Calculated properties

* ordered BiBr1.5Cl1.5, sheet: HSE06@PBE (remark: doubtful) ionisation energy 8.1 eV
* Ga2NP (P3m1), (11-20)-oriented surface, 3.5 Å thin film: PBEsol ionisation energy 5.5 eV
* Sb2Se2Te (R3m), sheet, layer count 1: LDA (remark: doubtful) ionisation energy 5.2 eV
* wurtzite GaP, (11-20)-oriented surface, 5.8 Å thin film: PBEsol ionisation energy 5.7 eV [measured: GaP (F-43m): ionisation energy 5.86 eV]
* TiPBr, neutral Br vacancy in a sheet, 36-atom cell: HSE06 (remark: doubtful: the step to a band edge, which was taken from another method's bands, may not hold here) ionisation energy 4.7 eV
* ordered Sn0.5Si0.5O2 (Cmmm), (010)-oriented surface, 6.4 Å thin film: LDA ionisation energy 7.9 eV
* aluminum oxide (Al2O3) (Pbcn), (100)-oriented surface, 7.1 Å thin film: HSE06 ionisation energy 7.2 eV
* cubic BaCl2 (Fm-3m), (111) surface, 4.2 Å film: HSE06@PBE ionisation energy 8.0 eV
* chalcopyrite CuInS2 (I-42d), (110)-oriented surface, 9.7 Å thin film: r2SCAN ionisation energy 5.2 eV [measured: CuInS2 (I-42d): ionisation energy 5.05 eV]
* SiO2, (001) film, thickness ≈ 9 Å: PBE ionisation energy 8.1 eV
* ordered Cd0.5Hg0.5Te (Pmc2_1), (110)-oriented surface, 11.9 Å thin film: r2SCAN ionisation energy 5.3 eV
* lithium tantalum niobium oxide (Li2TaNbO6) (R-3), (11-20)-oriented surface, 7.8 Å thin film: WC ionisation energy 6.9 eV
* GeCr2SiSe6 (R3), sheet, layer count 1: r2SCAN ionisation energy 6.0 eV
* ordered Ge0.5Si0.5O2 (C222_1), (110)-oriented surface, 15.0 Å thin film: revTPSS ionisation energy 8.3 eV
* ordered Cd0.75Zn0.25Se (P3m1), (11-20)-oriented surface, 8.4 Å thin film: LDA ionisation energy 5.9 eV
* Zn3S2Se (R3m), (11-20) surface, 7.7 Å film: LDA ionisation energy 6.1 eV